First-principles data

Crystal & Space group & Case & Method & Result \\
\hline
HfO$_{8}$Ti$_{3}$ & P$\bar{1}$ & - & G0W0@r2SCAN (with r2SCAN's spin-orbit coupling added) & calculated least direct gap by G0W0 with spin-orbit coupling 4.10 eV; calculated excess of the least direct gap over the band gap by G0W0 with spin-orbit coupling 0.05 eV \\
AlHf$_{2}$Zr & I4/mmm & - & r2SCAN & net magnetic moment 0.00 μB per atom \\
C$_{9}$In$_{2}$O$_{4}$Si$_{9}$(0001) surface & P3m1 & - & r2SCAN+rVV10 & surface energy 0.26 J/m² \\
As$_{4}$BaRe$_{6}$Ta$_{16}$ & P4/mmm & - & r2SCAN+rVV10 & volume 18.3 Å³ per atom \\
AlInSe$_{2}$ & C2/c & - & r2SCAN & bulk modulus 19 GPa \\
O$_{6}$Pb$_{2}$Ru & P4$_{2}$/mnm & - & r2SCAN & density 8.67 g/cm³; energy above competing phases 32 meV/atom; cohesive energy 4.26 eV/atom; states at Fermi level 0.03 per eV per atom \\
Zr2CoAl3 & P63/mmc & - & r2SCAN & largest atomic moment 1.24 μB; magnetisation 0.30 T; size of the spin polarisation at Fermi level 7 %; lead of parallel spins over the best other order 37 meV per magnetic atom \\
β-ferric molybdate(100) surface & - & slab: large & learned potential, on a structure that it relaxed and DFT didn't & adsorption energy of OH by a learned potential, on a structure that it relaxed and DFT didn't 2.15 eV \\
Ga$_{12}$O$_{17}$ & C2/m & - & r2SCAN & formation energy -2.01 eV per atom \\
m-lanthanum niobate(010) surface & - & against: InP & band alignment (HSE06, as a correction to r2SCAN) & barrier for electrons from InP by HSE06 1.68 eV; barrier for holes from InP by HSE06 2.30 eV; limiting barrier from InP by HSE06 at the most stable face 1.68 eV \\
BiGaSe3 & Ama2 & - & r2SCAN+rVV10 & binding energy of a hydrogen-like donor 14.8 meV; orbital radius of a hydrogen-like donor 30.9 Å; static permittivity that screens a point charge 15.7 \\
ScZr3N4 & Pm-3m & (100) surface & r2SCAN & adsorption energy of H by r2SCAN -0.37 eV; adsorption energy of OH by r2SCAN -1.87 eV; adsorption energy of H less that of OH by r2SCAN 1.50 eV \\
AuC$_{2}$V$_{3}$(0001) surface & P$\bar{3}$m1 & - & r2SCAN & work function 4.99 eV \\
Te$_{6}$Zr$_{7}$ & Immm & - & r2SCAN+rVV10 & bulk modulus 97 GPa \\
BaCs$_{2}$Ga$_{4}$O$_{32}$Sb$_{8}$Zn$_{4}$ & P$\bar{4}$ & - & HSE06 & calculated least direct gap 3.49 eV \\
MnSc3AlHf2Nb5O24 & P-1 & - & r2SCAN & formation energy -3.23 eV per atom \\